B₂Hf₂Nb (P4/mbm)
functional: r2SCAN
interband ε_2 at 3 eV: 12
interband ε_2 at 5 eV: 9.6

Ga₆RuSr (P4/mmm)
functional: r2SCAN
average net Bader charge per Sr atom: 1.34 e
average net Bader charge per Ru atom: -0.94 e
average net Bader charge per Ga atom: -0.07 e

HfOZr (P2₁/c)
functional: r2SCAN
ρλ product along the least favorable axis: 38.3 ×10⁻¹⁶ Ω m²

barium indium niobate (Fm3̄m)
functional: r2SCAN
rate of change of the band gap with pressure: 22.5 meV/GPa
computed band-gap deformation potential dE_g/d ln V: -3.52 eV
computed logarithmic volume derivative of the minimum direct bandgap: -3.57 eV
bulk modulus −V(∂P/∂V): 157 GPa

FNb₂O₇W (Cmmm)
functional: r²SCAN+U
mean Nb Bader volume: 8.8 Å³
mean W Bader volume: 9.3 Å³
mean O Bader volume: 13.1 Å³
mean F Bader volume: 12.7 Å³

Cr2IrAl2B2 (Cmmm)
functional: r2SCAN
B–B nearest-neighbor distance: 1.76 Å
shortest Cr–B bond length: 2.17 Å
shortest Al–B bond length: 2.24 Å
shortest Ir–Al bond length: 2.57 Å

AgAuCa₂ (P2₁/m)
functional: r2SCAN
interband ε_2 at 3 eV: 5.2
interband ε_2 at 5 eV: 4.2

Ag₅Ca₆Rh (Cmmm)
functional: r2SCAN
spectral width of the indefinite-permittivity range: 0.00 eV
mean imaginary dielectric constant ε₂ due to interband transitions at wavelengths of 800 to 2500 nm: 21

AmF₇K₂ (C2/c)
functional: r2SCAN
Am-projected spin moment magnitude from a calculation with spin-orbit coupling: 3.49 μ_B
net spin magnetic moment including spin–orbit interaction: 3.83 μB per formula unit

LiPa2UO8 (F222)
functional: r2SCAN
computed E_g^dir: 1.02 eV
computed E_gap with SO coupling: 0.67 eV

ScZn5 (P6/mmm)
functional: r2SCAN
CIE 1976 lightness: 77
color coordinate a*: 0.00
colour coordinate b*: 2
metric chroma C*_ab: 2

Sr2Pd3AuSb4 (P-4m2)
functional: r2SCAN
Pd 4d electron count per atom (filled states): 9.4
band center ε_4d − E_F of occupied Pd states: -3.29 eV
Au 5d electron count per atom (filled states): 9.7
band center ε_5d − E_F of occupied Au states: -4.99 eV
Sb 5s electron count per atom (filled states): 1.7
band center ε_5s − E_F of occupied Sb states: -9.63 eV